First-principles data

* KSrBiBr₆ (space group P312, No. 149): CAM-B3LYP calculated E_g^dir 7.116 eV, arithmetic mean of the Voigt and Reuss shear moduli 4.65 GPa, VRH-averaged elastic modulus E 12.20 GPa, elastic tensor component C11 23.10 GPa, elastic tensor component C12 12.53 GPa, elastic tensor component C13 7.00 GPa